DFT results

crystal; symmetry; method; compression modulus [GPa]
triclinic Ag1 Bi6 O20 P4; P-1; r²SCAN; 68